First-principles data

1. Dy2O2Te (dysprosium oxytelluride) (space group I4/mmm, tetragonal): r²SCAN electron occupation of the 5d subshell per dysprosium atom 1.4, Dy 5d-band center vs. VBM (occupied states) -4.17 eV, electron occupation of the 2p subshell per oxygen atom 4.9, O 2p-band center vs. VBM (occupied states) -4.15 eV, electron occupation of the 5s subshell per tellurium atom 1.7, Te 5s-band center vs. VBM (occupied states) -10.60 eV
2. Ta2FeRu5B2 (space group P4/mbm, tetragonal): r²SCAN calculated band gap with SOC 0.00 eV
3. PdBrCl (space group P21/c, monoclinic): r²SCAN+rVV10 mean Bader basin volume V_Bader of Pd 17.3 Å3, mean Bader basin volume V_Bader of Br 29.4 Å3, mean Bader basin volume V_Bader of Cl 26.4 Å3
4. BaCl2 (space group P-62m): r²SCAN+rVV10 mean Bader basin volume V_Bader of Ba 25.7 Å3, mean Bader basin volume V_Bader of Cl 30.3 Å3
5. V2O(PO4)2 (space group Pnma, orthorhombic): r²SCAN+U electron occupation of the 3d subshell per vanadium atom 2.9, V 3d-band center vs. VBM (occupied states) -3.49 eV, electron occupation of the 3p subshell per phosphorus atom 1.0, P 3p-band center vs. VBM (occupied states) -6.26 eV, electron occupation of the 2p subshell per oxygen atom 4.9, O 2p-band center vs. VBM (occupied states) -3.94 eV
6. Na2BeF4 (space group P21/c): r²SCAN heat of formation -3.25 eV atom⁻¹
7. AgGa8 (space group I4/mmm, tetragonal): r²SCAN calculated energy band gap 0.00 eV
8. Rb2TcIBr5 (space group I4mm, tetragonal): r²SCAN+rVV10 TN 22 K, mean-field ordering temperature 34 K, Curie-Weiss temperature θCW -73 K, energy span of the magnon dispersion 9.3 meV, maximum magnon velocity v_max 7.5 km s⁻¹, smallest spin wave velocity 2.8 km s⁻¹